Calculated properties

Calculations on ZrVN2 (space group No. 164) with DFT (r2SCAN) yield a magnetization M of 0.36 μB/atom.
Calculations on alpha-manganese(II) sulfate (+2.4% [010] uniaxial strain, lateral dimensions fixed) with DFT (PBE) yield a magnetization M of 0.83 μB/atom.
Calculations on Sr3HfMn2O9 (space group No. 99) (-0.75% (001) biaxial strain) with r2SCAN+rVV10 yield a magnetization M of 0.00 μB/atom.
With DFT (r2SCAN), we obtain for Mn4O3S3 (space group No. 155) a magnetization M of 0.00 μB/atom.
With DFT (PBE), we obtain for RbLaRu2O6 (space group No. 123) a magnetization M of 0.08 μB/atom.
Calculations on TaW2ReS8 (space group No. 187) with PBE+D3(BJ) yield a magnetization M of 0.05 μB/atom.
With DFT (r2SCAN), we obtain for AuFeOS (space group R3m) (-1.2% biaxial strain in the (0001) plane) a magnetization M of 0.54 μB/atom.
With DFT (PBE), we obtain for AuMnP (space group No. 189) a magnetization M of 1.19 μB/atom.
With DFT (r2SCAN), we obtain for RuCo2Ni (space group No. 123) (remark: not the ground state) a magnetization M of 1.15 μB/atom.
With PW91, we obtain for RuCo11 (space group Pmm2) a magnetization M of 1.39 μB/atom.
With PBE+U, we obtain for CuPtCrF6 (space group No. 163) a magnetization M of 0.56 μB/atom.
Calculations on CrMnO4 (space group No. 65) with DFT (r2SCAN) yield a magnetization M of 0.17 μB/atom. Experimentally, Mn0.5Cr0.5O2 (alloy, orthorhombically distorted rutile, CaCl2 type, Pnnm) has a saturation moment per atom of 0.107 μB.
With WC, we obtain for MnS (space group P63/mmc) (remark: not the ground state) a magnetization M of 2.08 μB/atom.
Calculations on CuMnO2 (space group No. 2) (pressure: 4.5 GPa) with HSE03 yield a magnetization M of 0.00 μB/atom.
Calculations on Rb2Mn2FeO4 (space group No. 15) with PBE+U yield a magnetization M of 0.00 μB/atom.
With DFT (PBE), we obtain for Al5Co2MnPtAu (space group No. 6) a magnetization M of 0.13 μB/atom.
Calculations on Mn2AlSb (space group P21) (on the lattice of Mn2AlAs) with DFT (PBEsol) yield a magnetization M of 0.84 μB/atom.
With r2SCAN+D3(BJ), we obtain for Nb4VSe8 (space group No. 194) a magnetization M of 0.14 μB/atom.
Calculations on CaCu5-type NdPt5 with DFT (PBE) yield a magnetization M of 0.53 μB/atom.
With PBE+U, we obtain for Mn9Co3O16 (space group No. 115) a magnetization M of 0.07 μB/atom.
Calculations on Sr2GeMnO6 (space group No. 164) (pressure: 6 GPa) with DFT (r2SCAN) (remark: not the ground state) yield a magnetization M of 0.30 μB/atom.
With DFT (r2SCAN), we obtain for Sr5VCr4O14 (space group No. 164) a magnetization M of 0.04 μB/atom.
With DFT (LDA), we obtain for Co5Cu (space group No. 187) (-3% (0001) biaxial strain) a magnetization M of 1.26 μB/atom.
With PBE+D3(BJ), we obtain for SbVCl4I4 (space group No. 47) (+4.5% shear, axes [100] and [001]) a magnetization M of 0.09 μB/atom.